Simulation summary

Q: What does DFT-r2SCAN give for K₂TlCdF₅ (space group Immm, no. 71)?
A: The r2SCAN band gap without spin-orbit coupling is 4.74 eV.

Q: What does DFT-r2SCAN give for Hf₂Zr₄C₃S₃ (space group C2/c, no. 15)?
A: The average Bader volume per Hf atom is 12.4 Å^3, the average Bader volume per Zr atom is 12.7 Å^3, the average Bader volume per C atom is 14.8 Å^3 and the average Bader volume per S atom is 21.2 Å^3.